Simulation summary

| Compound | System | Method | Remark | Dopant or impurity segregation energy, bulk Cu substitutional site as zero (negative if trapped) [eV] |
|---|---|---|---|---|
| Ti impurity at the Σ9 (221)[1$\bar{1}$0] symmetric tilt grain boundary in face-centered cubic Cu | solute on the Cu site 0.5 Å away from the interface plane, boundary area of 0.77 nm² per solute atom | r2SCAN meta-GGA | this method missed its lab check | 0.23 |